DFT results

According to transition-state theory on RPBE//r²SCAN+rVV10, the reaction O-Cu(dmap)* + H2O → O-Cu(OH)* + Hdmap (co-reactant's ligand exchange; following O-H* + Cu(dmap)2 → O-Cu(dmap)* + Hdmap; the grafted Cu is bonded to one O and one OH of the surface; dmap = 1-dimethylamino-2-propoxo) on α-cristobalite SiO2(101) with 4.9 single silanols per nm² (1.63 nm² cell) (remark: r2SCAN+rVV10 missed its lab check on barriers; the products lie above the transition state; the reference surface relaxed to a lower form) has a log10 of the reaction rate per free site in s⁻¹ from the gas at 1 Torr and 100 °C of -5.4, a log10 of the reaction rate per free site in s⁻¹ from the gas at 1 Torr and 200 °C of -3.8, a log10 of the reaction rate per free site in s⁻¹ from the gas at 1 Torr and 300 °C of -2.8, a log10 of the reaction rate per free site in s⁻¹ from the gas at 1 Torr and 400 °C of -2.1, a log10(k/s⁻¹) from the adsorbed state at 100 °C of 1.6 and a log10(k/s⁻¹) from the adsorbed state at 200 °C of 3.9.